DFT results

Formula, Case, Method, Remark, Result
"HCOOH* → CHOH* + O* on Ru(10-15) with 1.2 2,4-dimethylpentadienyl ligands per nm² preadsorbed", "1.69 nm² cell, dmpd: 2,4-dimethylpentadienyl", RPBE//rev-vdW-DF2, any barrier to entering the layer is left out, energy of the transition state relative to the gas-phase reactant 0.38 eV
reaction Mo(CH2CHCH2)Cp(CO)2* → Mo(CH2CHCH2)Cp(CO)* + CO* on Mo(110) precovered with 11.4 O per nm², A = 1.75 nm², r2SCAN+rVV10//rev-vdW-DF2, "the same calculation in rev-vdW-DF2 missed its lab check on clean surfaces' barriers; the layer has a lower arrangement that the search missed; the layer rearranges into a higher form than its reference, and a lower one may exist; only an estimate, as no saddle converged", "energy of the transition state relative to the gas-phase reactant -0.99 eV; energy of the transition state less that on the clean surface, both relative to the gas 4.33 eV"